1. Rh(CH$_2$CHCH$_2$)(CH$_2$CHCH)* fragmentation step giving Rh(CH$_2$CHCH$_2$)* + CH$_2$CHCH* on an Rh(100) slab: rev-vdW-DF2 (remark: this method puts whole depositions too far uphill) reaction energy with each species adsorbed separately 0.01 eV
2. (111) face of Cu$_2$O with no preadsorbed species, etch step *Cu + *OH + HCl(g) → *Cu-Cl + H2O(g) (HCl turning OH into H2O; once the site has reacted with 1 HCl), 1.24 nm² slab model: r²SCAN+rVV10 (remark: other bonds change too; the surface is metastable, as it has a lower form) change in zero-point energy upon adsorption, before reaction 0.02 eV, zero-point contribution to ΔE$_{rxn}$ from separated reactants to separated products 0.02 eV
3. NH$_2$/NH-terminated β-Si$_3$N$_4$(0001) (6.0 NH$_2$/nm², 6.0 NH/nm²), etch step (*N)SnF3 + HCl(g) → *NH + SnClF3(g) (HCl breaking the last Sn-N back bond; once the site has reacted with 2 HF; Sn in place of the reacting Si atom; the site also has a dative bond to *NH; the site also has a dative bond to *NH2), 1.50 nm² slab model: transition-state theory on HSE06-D3(BJ)//r²SCAN+rVV10 with a ωB97M-V cluster correction (remark: r2SCAN+rVV10 missed its lab check on barriers; a higher saddle may lie on the way; a proton is already shared or passed in the adsorbed state; the products lie above the transition state; the saddle covers only a later part of the step) base-10 logarithm of the first-order rate constant in s⁻¹ for reaction of the adsorbed reactant at 25 °C -9.3, base-10 logarithm of the first-order rate constant in s⁻¹ for reaction of the adsorbed reactant at 250 °C 0.2, base-10 logarithm of the first-order rate constant in s⁻¹ for reaction of the adsorbed reactant at 600 °C 5.3
4. hydroxylated α-Al2O3(0001), with 15.3 bridging OH per nm², reaction O-H* + Al2Cl6 → O-Al2Cl5* + HCl (first ligand exchange), 1.37 nm² cell: r²SCAN+rVV10 (remark: charges from the smooth valence density) QTAIM charge on the reacting H atom at the transition state 0.42 e, QTAIM charge on the reacting Al atom at the transition state 2.46 e
5. bare monoclinic HfO2(-111), C atom (bonded to 3 H and Al; C-Al 1.96 Å) of intact adsorbed AlMe3, coverage 0.76 per nm²: r²SCAN ΔSCF on r²SCAN+rVV10 geometries (remark: its lab check passed, but had no case like this) C 1s core ionization energy (relative to the vacuum level of the surface with no adsorbate, calibrated using one experimental peak) 288.00 eV
6. a-GaZnO (Ga:Zn = 5:1), O vacancy (charge +1; the missing O was bonded to 4 Ga; nearest metals Ga at 1.8 Å, Ga at 2.0 Å, Ga at 2.2 Å, Ga at 2.4 Å and Ga at 3.0 Å): LAK on r²SCAN geometries (remark: not checked against measurements; a learned potential made the glass; this form is never the stable one in HSE06) square root of the second central moment of the full EPR spectrum due to In, Ga and H hyperfine interactions 133.6 mT, standard deviation of the complete electron paramagnetic resonance line shape from hyperfine coupling to all indium, gallium and hydrogen nuclei but the single largest contributor 7.3 mT, PR_spin (fraction of cell, ≈170 atoms) 0.026
7. reaction NiHCl* + H* → NiCl* + H$_2$* on Al-terminated Ni$_2$Al$_3$(10-11): RPBE//rev-vdW-DF2 (remark: this method puts whole depositions too far uphill) reaction energy with each species adsorbed separately 0.62 eV
8. a free-standing (-111) film of 6 cation layers cut from monoclinic (P21/c) HfO2, with 2 H2O taken up on each face, doped with 1 Al for Hf and 1 interstitial H per 44 Å² cell, dopants in the second cation layer: r²SCAN on r²SCAN+rVV10 geometries (remark: not checked against measurements) Al solution energy with α-Al2O3 and H$_2$O as reactants and monoclinic HfO$_2$ as product 1.009 eV per Al